| Formula | System | Theory | Remark | Result |
|---|---|---|---|---|
| perovskite-type BaZrO3 | (001) film at +1% biaxial strain, space group Fmmm, pseudocubic axes a ≤ b, single domain at 0 K and fixed strain | DFT-LDA | not checked against measurements; its symmetry isn't settled | average total (electronic + ionic) dielectric constant 56.0; out-of-plane static dielectric constant 46.0; static κ along the a axis 53.7; b-axis static k value 68.4; c-axis static κ 46.0 |
| O-deficient, Sr-doped monoclinic HfO2 (P21/c), 3.12% of cation sites holding Sr and 1.56% of O sites empty for charge neutrality | σ = 0, single SQS configuration, Hf31SrO63 | HSE06 hybrid DFT | - | ε_r^S (static, mean) 17.1; ε_min^S (static, smallest principal value) 14.6; intermediate principal clamped static permittivity ε^S 17.8; maximum principal value of the clamped static dielectric tensor (constant strain) 19.0 |
| o-HfO2 (Pca2₁, polar) with 1.56% of O sites vacant and uncompensated | (001) film under 0% biaxial epitaxial strain, Hf32O63 cell | DFT-LDA | not checked against measurements | ε_r^S (static, mean) 21.2; κ along the surface normal of the film (static, fixed strain) 20.9; orientationally averaged ε_∞ 5.36; static relative permittivity ε_r along the long axis a at constant strain 19.1; clamped static relative permittivity along b 23.5; static dielectric constant parallel to the polarization axis c at constant strain 20.9 |
| tetragonal (P42/nmc) HfO2:Cd with Cd at a cation-site fraction of 9.38% and compensating V_O at an O-site fraction of 4.69% | σ = 0, single SQS configuration, Hf29Cd3O61 | HSE06 hybrid DFT | the same calculation in r2SCAN+rVV10 missed its lab check; the tetragonal cell is distorted, and is tetragonal only on average; linear only in small fields | ε_r^S (static, mean) 35.1; ε_min^S (static, smallest principal value) 24.7; intermediate principal clamped static permittivity ε^S 32.3; maximum principal value of the clamped static dielectric tensor (constant strain) 48.4 |
| polar orthorhombic (Pca21) ZrO2 with Bi on 18.8% of the cation sites and compensating vacancies on 4.69% of the O sites | stress-free, one quasi-random Zr26Bi6O61 cell | r2SCAN meta-GGA | a more distorted form of the stress-free polar phase is lower | ε_r^S (static, mean) 30.3; static relative permittivity ε_r along the long axis a at constant strain 25.7; clamped static relative permittivity along b 31.2; static dielectric constant parallel to the polarization axis c at constant strain 34.0 |
| rutile (001) TiO2/SnO2 SL | 5 and 1 cation planes in turn, stress-free, space group Cmcm, the ideal rutile cell's axes a ≤ b, single domain at 0 K and fixed strain | DFT (PBEsol) | the same calculation in r2SCAN+rVV10 missed its lab check; the rutile cell can't hold a distortion that may lower it; a very soft mode makes the permittivity uncertain normal to the layers; undoped rutile TiO2 comes out much too soft | average total (electronic + ionic) dielectric constant 235; out-of-plane ε_s 415; static κ along the a axis 146; b-axis static k value 146; c-axis static κ 415 |
| tetragonal (P42/nmc) Hf0.5Zr0.5O2 with Y on 6.25% of the cation sites, Sc on 6.25% of the cation sites and compensating vacancies on 3.12% of the O sites | stress-free, one quasi-random Hf14Zr14Y2Sc2O62 cell | r2SCAN+rVV10 | this method missed its lab check; the tetragonal cell is distorted, and is tetragonal only on average | ε_r^S (static, mean) 33.4; ε_min^S (static, smallest principal value) 21.3; intermediate principal clamped static permittivity ε^S 36.6; maximum principal value of the clamped static dielectric tensor (constant strain) 42.4 |
| anatase polymorph of TiO2 with substitution of 2 Ti by In and 2 O by F in every 8 formula units | lowest-energy config. found, stress = 0, SG P-421m, ideal anatase axes, a ≤ b, single domain, const. strain, T = 0 K | DFT-LDA | the same calculation in r2SCAN+rVV10 missed its lab check | average total (electronic + ionic) dielectric constant 34.5; static κ along the a axis 40.5; b-axis static k value 40.5; c-axis static κ 22.5 |
| anatase TiO2 with 1 Al for Ti and 1 interstitial Li in 8 formula units | lowest arrangement found, stress-free, space group P222, the ideal anatase cell's axes a ≤ b, single domain at 0 K and fixed strain | DFT-LDA | the same calculation in r2SCAN+rVV10 missed its lab check | average total (electronic + ionic) dielectric constant 44.4; static κ along the a axis 50.8; b-axis static k value 50.8; c-axis static κ 31.6 |
| polar orthorhombic (Pca21) HfO2 with Al on 6.25% of the cation sites and F on 3.12% of the anion sites | stress-free, one quasi-random Hf30Al2O62F2 cell | DFT-LDA | - | ε_r^S (static, mean) 22.0; static relative permittivity ε_r along the long axis a at constant strain 20.3; clamped static relative permittivity along b 23.2; static dielectric constant parallel to the polarization axis c at constant strain 22.5 |
| polar orthorhombic (Pca21) ZrO2 with N on 6.25% of the anion sites and compensating vacancies on 3.12% of the O sites | fully relaxed Zr32O58N4 supercell | r2SCAN+rVV10 | the polar phase is strongly distorted; a more distorted form of the stress-free polar phase is lower | ε_r^S (static, mean) 27.8; static relative permittivity ε_r along the long axis a at constant strain 22.2; clamped static relative permittivity along b 29.6; static dielectric constant parallel to the polarization axis c at constant strain 31.5 |
| tetragonal (P42/nmc) HfO2:Al with Al at a cation-site fraction of 6.25% and compensating V_O at an O-site fraction of 1.56% | in-plane cell vectors of the polar phase's (001) plane scaled by +1% biaxial strain, own orientation of lowest energy, one special quasi-random Hf30Al2O63 cell | DFT-LDA | the same calculation in r2SCAN+rVV10 missed its lab check; the tetragonal cell is distorted, and is tetragonal only on average | ε_r^S (static, mean) 29.1; out-of-plane static permittivity at fixed strain, fourfold axis in plane 33.7; ε_min^S (static, smallest principal value) 21.0; intermediate principal clamped static permittivity ε^S 32.1; maximum principal value of the clamped static dielectric tensor (constant strain) 34.2 |
| anatase-type TiO2 with Ti-site co-doping by 2 Sc and 1 Mo per 8 formula units | lowest-energy configuration found, relaxed at zero stress, space group Cm, ideal anatase axes a ≤ b, single domain, clamped, 0 K | DFT-LDA | the same calculation in r2SCAN+rVV10 missed its lab check; functionals disagree over twofold along one direction | average total (electronic + ionic) dielectric constant 46.9; static κ along the a axis 68.2; b-axis static k value 50.5; c-axis static κ 22.0 |
| Ge-doped rutile TiO2 (1 Ge replacing Ti in 8 formula units) | (110) film clamped to the lattice of SnO2, space group P1, the ideal rutile cell's axes a ≤ b, single domain at 0 K and fixed strain | DFT-LDA | the same calculation in r2SCAN+rVV10 missed its lab check; for one orientation of the dopants; the cell is polar, so this may be a frozen ferroelectric's response; undoped rutile TiO2 comes out much too soft | average total (electronic + ionic) dielectric constant 127; out-of-plane static dielectric constant 55.4; static κ along the a axis 56.7; b-axis static k value 65.1; c-axis static κ 260 |
| 8-formula-unit perovskite SrTiO3 cell containing 1 Sc and 1 Nb in place of Ti atoms | most stable arrangement identified, unstressed, Cm (No. 8), pseudo-cubic frame a ≤ b ≤ c, mechanically clamped monodomain at 0 K | DFT-LDA | the same calculation in r2SCAN+rVV10 missed its lab check; a very soft mode makes the permittivity uncertain along one axis; functionals disagree over twofold along one direction; functionals give different space groups; the cell is polar, so this may be a frozen ferroelectric's response; omits the quantum motion that keeps real SrTiO3 non-polar | average total (electronic + ionic) dielectric constant 880; static κ along the a axis 108; b-axis static k value 1270; c-axis static κ 1270 |
| rutile TiO2 supercell (16 formula units) containing 1 oxygen vacancy and 1 Pb substituting for Ti | lowest-energy configuration found, relaxed at zero stress, space group Cm, ideal rutile axes a ≤ b, single domain, clamped, 0 K | r2SCAN+rVV10 with PBEsol's Born charges and ε∞ | this method missed its lab check; the rutile cell is partly reconstructed; the rutile cell can't hold a distortion that may lower it; the cell is polar, so this may be a frozen ferroelectric's response; undoped rutile TiO2 comes out much too soft | average total (electronic + ionic) dielectric constant 138; static κ along the a axis 89.8; b-axis static k value 89.8; c-axis static κ 235 |
| polar orthorhombic (Pca21) ZrO2 with Y on 3.12% of the cation sites and V on 3.12% of the cation sites | σ = 0, single SQS configuration, Zr30YVO64 | r2SCAN+rVV10 | - | ε_r^S (static, mean) 27.6; static relative permittivity ε_r along the long axis a at constant strain 23.2; clamped static relative permittivity along b 29.6; static dielectric constant parallel to the polarization axis c at constant strain 29.9 |
| polar orthorhombic (Pca21) HfO2 with Mg on 3.12% of the cation sites and compensating vacancies on 1.56% of the O sites | (111) film at +2% biaxial strain, one quasi-random Hf31MgO63 cell | DFT-LDA | not checked against measurements | ε_r^S (static, mean) 23.2; κ along the surface normal of the film (static, fixed strain) 22.2; orientationally averaged ε_∞ 5.07; static relative permittivity ε_r along the long axis a at constant strain 20.1; clamped static relative permittivity along b 25.4; static dielectric constant parallel to the polarization axis c at constant strain 24.0 |
| monoclinic P21/c Hf0.5Zr0.5O2 co-doped with Ca (6.25%) and Nb (12.5%) on the cation sublattice | σ = 0, single SQS configuration, Hf13Zr13Nb4Ca2O64 | DFT-LDA | - | ε_r^S (static, mean) 19.6; ε_min^S (static, smallest principal value) 15.8; intermediate principal clamped static permittivity ε^S 20.5; maximum principal value of the clamped static dielectric tensor (constant strain) 22.5 |
| polar orthorhombic (Pca21) Hf0.5Zr0.5O2 with Y on 6.25% of the cation sites and compensating vacancies on 1.56% of the O sites | (001) film at -1% biaxial strain, one quasi-random Hf15Zr15Y2O63 cell | DFT-LDA | not checked against measurements | ε_r^S (static, mean) 22.2; κ along the surface normal of the film (static, fixed strain) 24.1; orientationally averaged ε_∞ 5.25; static relative permittivity ε_r along the long axis a at constant strain 19.3; clamped static relative permittivity along b 23.4; static dielectric constant parallel to the polarization axis c at constant strain 24.1 |
| tetragonal (P42/nmc) ZrO2 with Si on 12.5% of the cation sites, with the dopants filling adjacent cation planes in turn, normal to the polar phase's a axis | stress-free, Zr28Si4O64 cell | DFT (PBEsol) | the same calculation in r2SCAN+rVV10 missed its lab check; the tetragonal cell is distorted, and is tetragonal only on average | ε_r^S (static, mean) 29.0; ε_min^S (static, smallest principal value) 19.8; intermediate principal clamped static permittivity ε^S 32.7; maximum principal value of the clamped static dielectric tensor (constant strain) 34.5 |
| polar orthorhombic (Pca21) ZrO2 with Nd on 6.25% of the cation sites and compensating vacancies on 1.56% of the O sites | stress-free, one quasi-random Zr30Nd2O63 cell | r2SCAN meta-GGA | - | ε_r^S (static, mean) 26.7; static relative permittivity ε_r along the long axis a at constant strain 22.3; clamped static relative permittivity along b 28.1; static dielectric constant parallel to the polarization axis c at constant strain 29.7 |
| Ce-doped t-HfO2 (P42/nmc) at 12.5% of cation sites, with dopants filling successive neighbouring cation planes perpendicular to the polar-phase c axis | fully relaxed Hf28Ce4O64 supercell | r2SCAN+rVV10 | this method missed its lab check; the tetragonal cell is distorted, and is tetragonal only on average | ε_r^S (static, mean) 29.0; ε_min^S (static, smallest principal value) 25.4; intermediate principal clamped static permittivity ε^S 30.1; maximum principal value of the clamped static dielectric tensor (constant strain) 31.4 |
| O-deficient, B-doped monoclinic ZrO2 (P21/c), 12.5% of cation sites holding B and 3.12% of O sites empty for charge neutrality | σ = 0, single SQS configuration, Zr28B4O62 | DFT (PBEsol) | - | ε_r^S (static, mean) 18.2; ε_min^S (static, smallest principal value) 15.9; intermediate principal clamped static permittivity ε^S 18.8; maximum principal value of the clamped static dielectric tensor (constant strain) 19.9 |
| tetragonal (P42/nmc) HfO2 with Ba on 3.12% of the cation sites and compensating vacancies on 1.56% of the O sites | clamped to the polar phase's (001) plane at +2% biaxial strain, in its own lowest orientation, one quasi-random Hf31BaO63 cell | r2SCAN+rVV10 | this method missed its lab check; the tetragonal cell is distorted, and is tetragonal only on average | ε_r^S (static, mean) 36.1; out-of-plane static permittivity at fixed strain, fourfold axis in plane 33.2; ε_min^S (static, smallest principal value) 23.9; intermediate principal clamped static permittivity ε^S 30.7; maximum principal value of the clamped static dielectric tensor (constant strain) 53.7 |
| monoclinic (P21/c) HfO2 | clamped to the polar phase's (101) plane at -1% biaxial strain, in its own lowest orientation | r2SCAN+rVV10 | not checked against measurements; the monoclinic phase is strongly distorted; functionals disagree widely | ε_r^S (static, mean) 48.2; static permittivity normal to the film (at fixed strain, with its long axis at about 45° to the film's normal, its twofold axis in the film's plane and the normal within its acute angle) 31.0; ε_min^S (static, smallest principal value) 15.7; intermediate principal clamped static permittivity ε^S 26.2; maximum principal value of the clamped static dielectric tensor (constant strain) 102.8 |
| perovskite SrTiO3 with 2 Ba for Sr in 8 formula units | one quasi-random cell, stress-free, space group Cm, pseudocubic axes a ≤ b ≤ c, single domain at 0 K and fixed strain | DFT (PBEsol) | the same calculation in r2SCAN+rVV10 missed its lab check; the cell is polar, so this may be a frozen ferroelectric's response; omits the quantum motion that keeps real SrTiO3 non-polar | average total (electronic + ionic) dielectric constant 237; static κ along the a axis 424; b-axis static k value 143; c-axis static κ 143 |
| Fe-substituted polar orthorhombic HfO2 with Fe on 6.25% of cation sites and 1.56% of the O sites vacant to compensate it | σ = 0, single SQS configuration, Hf30Fe2O63 | DFT (PBEsol) | - | ε_r^S (static, mean) 23.9; static relative permittivity ε_r along the long axis a at constant strain 20.6; clamped static relative permittivity along b 25.3; static dielectric constant parallel to the polarization axis c at constant strain 25.8 |
| monoclinic (P21/c) ZrO2 with Gd on 3.12% of cation sites and F on 1.56% of anion sites | σ = 0, single SQS configuration, Zr31GdO63F | r2SCAN+rVV10 | - | ε_r^S (static, mean) 19.7; ε_min^S (static, smallest principal value) 16.1; intermediate principal clamped static permittivity ε^S 20.7; maximum principal value of the clamped static dielectric tensor (constant strain) 22.1 |
| tetragonal (P42/nmc) Hf0.5Zr0.5O2 with uncompensated vacancies on 1.56% of the O sites | clamped to the polar phase's (001) plane at -2% biaxial strain, in its own lowest orientation, one quasi-random Hf16Zr16O63 cell | r2SCAN+rVV10 | this method missed its lab check; functionals disagree widely | ε_r^S (static, mean) 58.2; zero-frequency relative permittivity along the film normal at constant strain, with the tetrad axis parallel to the normal 17.5; ε_min^S (static, smallest principal value) 17.5; intermediate principal clamped static permittivity ε^S 66.8; maximum principal value of the clamped static dielectric tensor (constant strain) 90.4 |
| lanthanum–gadolinium co-doped tetragonal ZrO2 (P42/nmc), on 6.25% and 6.25% of cation sites respectively, with 3.12% of O sites vacant as compensation | σ = 0, single SQS configuration, Zr28La2Gd2O62 | r2SCAN meta-GGA | the same calculation in r2SCAN+rVV10 missed its lab check | ε_r^S (static, mean) 45.1; ε_min^S (static, smallest principal value) 24.4; intermediate principal clamped static permittivity ε^S 41.3; maximum principal value of the clamped static dielectric tensor (constant strain) 69.7 |
| tetragonal P42/nmc Hf0.5Zr0.5O2 with Sn substituting 12.5% of the cations | σ = 0, single SQS configuration, Hf14Zr14Sn4O64 | DFT (PBEsol) | the same calculation in r2SCAN+rVV10 missed its lab check | ε_r^S (static, mean) 52.2; ε_min^S (static, smallest principal value) 18.8; intermediate principal clamped static permittivity ε^S 62.7; maximum principal value of the clamped static dielectric tensor (constant strain) 75.0 |